DFT-r2SCAN predicts that RuO2(100) surface (space group #136) (O-terminated, with Ru beneath) has a directionally averaged tensile surface stress of 1.3 N/m.